* chalcopyrite CuBS2: r2SCAN meta-GGA ΔEf -0.5 eV atom⁻¹
* Ga3Al2N2Sb3 in No. 160: HSE12s computed band gap 0.0 eV
* ordered CdS0.25Se0.75 in No. 160, under biaxial strain of -2% in the (0001) plane: DFT (PBEsol) energy difference ΔE with respect to the unstrained lattice 6.105 meV per atom, mean biaxial stress (tension positive) -1.815 GPa
* ordered Cd0.625Hg0.375S in No. 156, (0001) plane strained biaxially by -3%, remaining dimensions unchanged: DFT (PBEsol) (remark: without LO-TO splitting) highest Γ-point phonon frequency 322 cm^-1
* ordered PtS0.6SeTe0.4 in No. 156, pressurized to 8 GPa: r²SCAN+D3(BJ) average DOS within approximately ±0.4 eV of the Fermi level 0.260 states/eV per atom
* SnSbO2I in No. 107: revTPSS ΔEf -1.2 eV atom⁻¹
* powellite (calcium molybdenum oxide), +1% [001] uniaxial strain: DFT (PBEsol) energy difference ΔE with respect to the unstrained lattice 0.402 meV per atom, uniaxial stress (tension positive) 1.003 GPa
* rhombohedral Sb in R-3m, +0.5% biaxial strain in the (11-20) plane: HSE12 minimum optical phonon frequency ω_min at the Γ point (imaginary modes negative) 135.7 cm^-1